Q: What does r2SCAN meta-GGA give for a B atom occupying a Zn lattice site in CdMg2O4Zn [Pmm2] (substitution level 1/4)?
A: The doped-site bond distance d_avg, averaged over the 6 nearest neighbours is 1.883 Å and the change in average atomic volume is 1.262 %.